First-principles data

Task: estimate the r²SCAN+rVV10 result for ScZrSb2 (P4/mmm).
Answer: calculated band gap 0.00 eV

Task: estimate the r²SCAN result for MgSnO2F2 (Pca21).
Answer: enthalpy of formation -2.76 eV atom⁻¹

Task: estimate the r²SCAN result for Cu2Pt4SiB2S10 (P2221).
Answer: enthalpy of formation -0.51 eV atom⁻¹

Q: What does GGA-PBEsol give for RuBe2Si (P4/mmm)?
A: The enthalpy of formation is -0.33 eV atom⁻¹.

Task: estimate the HSE result for Li4CuAgSb2 (P-4m2).
Answer: calculated Eg^dir 1.14 eV

Q: What does r²SCAN give for BePt4S5 (I-4m2)?
A: The incompressibility is 132 GPa.

Task: estimate the r²SCAN+rVV10 result for Cd4ZnTe5 (R3m).
Answer: modulus of rigidity (G) 15 GPa and Young modulus 40 GPa

Task: estimate the rev-vdW-DF2 result for HfTe5 (Cmcm).
Answer: ρ_calc 6.78 g/cm³, decomposition energy ΔEd (compound minus competing phases) -4 meV per atom and N(EF) 0.07 per eV per atom
In the lab, it shows a density of 6.806 g/cm³ (298 K, pycnometry).

Q: What does GGA-PBEsol give for HfCuSi (Pnma)?
A: The enthalpy of formation is -0.67 eV atom⁻¹.

Q: What does HSE give for Li3Ag3PbBr8 (R-3m)?
A: The calculated band gap is 3.47 eV.

Task: estimate the r²SCAN+U result for MnFeO2 (I-42d) (remark: the magnetic order is undecided).
Answer: largest local moment 4.00 μ_B, magnetization 0.23 T and energy of the lowest non-ferromagnetic order relative to the ferromagnetic state -169 meV per magnetic atom

Q: What does G0W0@r²SCAN, with spin-orbit coupling where it matters, at 300 K give for Ag3HgVO4 (P1) (start: r²SCAN, carriers: holes)?
A: The hole DOS effective mass (G0W0) is 1.02 m₀.

Q: What does r²SCAN+rVV10 give for PbPoO3 (Pna21)?
A: The enthalpy of formation is -1.16 eV atom⁻¹.

Task: estimate the r²SCAN result for the (331) surface of MgAg2Sn (Fm-3m).
Answer: surface energy γ 0.52 J/m^2

Task: estimate the GGA-PBEsol result for CoNiP4 (P21212).
Answer: net magnetization 0.00 Bohr magnetons per atom

Q: What does isotropic Eliashberg theory in PBEsol give for Hf2Nb9Tc (P4/mmm)?
A: The superconducting transition temperature from isotropic Eliashberg theory is 12.5 K.